Ca2Pd3Ga (R-3m), neutral Ga-on-Pd antisite, 24-atom cell; MVS; electronic density of states near the Fermi level (within about 0.4 eV): 0.399 states/eV per atom
Pd2CaP2 (No. 10), tantalum replacing calcium, 1 in 6; r2SCAN meta-GGA; electronic density of states near the Fermi level (within about 0.4 eV): 0.370 states/eV per atom
VMoS2TeSe (Pm); TM; electronic density of states near the Fermi level (within about 0.4 eV): 0.275 states/eV per atom; spin polarization near the Fermi level: -35.65 %; largest local magnetic moment (spin contribution): 0.818 Bohr magnetons
NbTiHf3N5 (No. 160), neutral niobium-site vacancy, 40-atom cell; r2SCAN meta-GGA; electronic density of states near the Fermi level (within about 0.4 eV): 0.330 states/eV per atom
MnPd5As (P4/mmm), neutral Mn interstitial, 28-atom cell; r2SCAN+rVV10; electronic density of states near the Fermi level (within about 0.4 eV): 0.272 states/eV per atom; spin polarization near the Fermi level: 29.57 %; net spin magnetization integrated over the cell: 23.72 Bohr magnetons; largest local magnetic moment (spin contribution): 4.348 Bohr magnetons
Al3ZnTi2 (No. 194); HSE06 hybrid DFT; electronic density of states near the Fermi level (within about 0.4 eV): 0.456 states/eV per atom
AuAsTe (No. 62), neutral arsenic self-interstitial, 24-atom cell; r2SCAN meta-GGA; electronic density of states near the Fermi level (within about 0.4 eV): 0.296 states/eV per atom
In4CuAg (No. 69), cobalt replacing copper, 1 in 4; GGA-PBEsol; electronic density of states near the Fermi level (within about 0.4 eV): 0.427 states/eV per atom
TiSc2B6 (No. 162); r2SCAN meta-GGA; electronic density of states near the Fermi level (within about 0.4 eV): 0.255 states/eV per atom
V3Mo3B4 (C2); r2SCAN+rVV10; electronic density of states near the Fermi level (within about 0.4 eV): 0.418 states/eV per atom
Cu4Y (No. 69); HISS; electronic density of states near the Fermi level (within about 0.4 eV): 0.349 states/eV per atom
TaSe2 (No. 187), platinum replacing tantalum (site 1 of 3), 1 in 16; r2SCAN meta-GGA (remark: doubtful: the cells may differ in a second way, such as a distortion that only some of them made, so their differences needn't come from the stated change); electronic density of states near the Fermi level (within about 0.4 eV): 0.477 states/eV per atom
AgPd3Se6 (No. 146), neutral selenium antisite on the palladium site (site 2 of 3), 40-atom cell; DFT-LDA; electronic density of states near the Fermi level (within about 0.4 eV): 0.495 states/eV per atom
BiMnCa2O6 (No. 12); r2SCAN meta-GGA; electronic density of states near the Fermi level (within about 0.4 eV): 0.174 states/eV per atom; spin polarization near the Fermi level: 3.62 %; largest local magnetic moment (spin contribution): 2.931 Bohr magnetons
RhHfSi (No. 62), neutral rhodium-site vacancy, 24-atom cell; GGA-PBEsol; electronic density of states near the Fermi level (within about 0.4 eV): 0.633 states/eV per atom
OsMnV2 (No. 123); r2SCAN meta-GGA; electronic density of states near the Fermi level (within about 0.4 eV): 0.845 states/eV per atom
GaNb2C (No. 166), cadmium replacing gallium, 1 in 7; r2SCAN+SOC; electronic density of states near the Fermi level (within about 0.4 eV): 0.427 states/eV per atom
Fe3Ge (Pm-3m), Cu substituting for Ge, 1 in 8; r2SCAN+rVV10; electronic density of states near the Fermi level (within about 0.4 eV): 0.477 states/eV per atom; spin polarization near the Fermi level: -8.67 %; largest local magnetic moment (spin contribution): 2.682 Bohr magnetons
RhPdSe3 (No. 148), niobium replacing rhodium, 1 in 6; r2SCAN+SOC; electronic density of states near the Fermi level (within about 0.4 eV): 0.539 states/eV per atom
TiNi12 (I4/mmm); GGA-PBEsol; electronic density of states near the Fermi level (within about 0.4 eV): 1.598 states/eV per atom; spin polarization near the Fermi level: -38.86 %; largest local magnetic moment (spin contribution): 0.478 Bohr magnetons
Hf4InSn (P4/mcc), Ta substituting for Hf, 1 in 16; SOGGA11; electronic density of states near the Fermi level (within about 0.4 eV): 0.649 states/eV per atom
Cu3AsSe4 (I-42m), Bi substituting for Se, 1 in 16; HSE12s; electronic density of states near the Fermi level (within about 0.4 eV): 0.190 states/eV per atom
AlIn2 (No. 70); HISS (remark: doubtful); electronic density of states near the Fermi level (within about 0.4 eV): 0.342 states/eV per atom
Sr2Cu4AsSb3 (P-4m2); HSEsol; electronic density of states near the Fermi level (within about 0.4 eV): 0.251 states/eV per atom
Al2CuSe4 (No. 111); MS-PBEl; electronic density of states near the Fermi level (within about 0.4 eV): 0.506 states/eV per atom
W4Ti2CN5 (No. 156); HSE06 hybrid DFT; electronic density of states near the Fermi level (within about 0.4 eV): 0.311 states/eV per atom
Ti4CoCu3 (P4mm), Mg substituting for Ti (site 1 of 3), 1 in 16; vdW-DF-cx; electronic density of states near the Fermi level (within about 0.4 eV): 0.969 states/eV per atom; spin polarization near the Fermi level: -8.89 %; net spin magnetization integrated over the cell: 1.509 Bohr magnetons; largest local magnetic moment (spin contribution): 0.508 Bohr magnetons
AlWMo3Nb (No. 8); HSE06 hybrid DFT; electronic density of states near the Fermi level (within about 0.4 eV): 0.503 states/eV per atom; ΔE_mix vs. C2/m Mo4WAl and C2/m Nb4WAl: -5.063 meV atom⁻¹
SnGa3Rh4Sr2 (No. 115), neutral tin antisite on the gallium site (5-fold site), 30-atom cell; GGA-PBEsol; electronic density of states near the Fermi level (within about 0.4 eV): 0.453 states/eV per atom
Sc4BiAs2 (P21/m), neutral Bi vacancy, 28-atom cell; HSE06 hybrid DFT; electronic density of states near the Fermi level (within about 0.4 eV): 0.503 states/eV per atom
Zn2Sc (No. 189), neutral zinc-site vacancy (next to 3 Sc and 6 Zn), 27-atom cell; r2SCAN meta-GGA; electronic density of states near the Fermi level (within about 0.4 eV): 0.554 states/eV per atom
Pd5SnSe (P4/mmm); r2SCAN meta-GGA; electronic density of states near the Fermi level (within about 0.4 eV): 0.540 states/eV per atom